Computed values

According to DFT-HSE06, Y2CN2O2 [P63/mmc] (+2.25% uniaxial strain along [0001], other dimensions held) has a calculated direct band gap of 5.148 eV. According to DD-RSH-CAM, monoclinic GaCl$_{2}$I [#12] (at 4.5 GPa) has a calculated direct band gap of 5.280 eV. At the r²SCAN0 level, trigonal SrMg$_{5}$Bi$_{4}$ [#164] shows a calculated direct band gap of 1.568 eV. According to GLLB-SC, tetragonal calcium tungstate (CaWO$_{4}$) [#88] (+1.5% uniaxial strain along [001]) has a calculated direct band gap of 6.715 eV. According to PBE0, monoclinic Na$_{2}$CdGeTe$_{2}$Se$_{2}$ [#5] has a calculated direct band gap of 2.291 eV. At the DFT-HSE06 level, monoclinic PdGeS$_{4}$ [#10] shows a calculated direct band gap of 1.505 eV. At the DFT-PBEsol level, trigonal TiSi$_{2}$O$_{6}$ [#162] shows a calculated direct band gap of 2.526 eV. At the PBE0 level, B2PAs [I-42d] shows a calculated direct band gap of 2.762 eV. At the rVV10 level, triclinic SnC$_{2}$N$_{2}$O$_{2}$ [#2] shows a calculated direct band gap of 3.425 eV. At the WC level, trigonal Cs$_{3}$F$_{2}$Br [#164] (-4.5% biaxial strain in the (10-10) plane, other dimensions held) shows a calculated direct band gap of 4.415 eV. According to DFT-HSE06, rhombohedral zinc hexafluorostannate (ZnSnF$_{6}$) [#148] (+3% biaxial strain in the (0001) plane, other dimensions held) has a calculated direct band gap of 6.290 eV. At the GW (G0W0 from PBE) level, orthorhombic AuC$_{2}$N$_{3}$ [#63] (-2.4% biaxial strain in the (001) plane) shows a calculated direct band gap of 3.834 eV.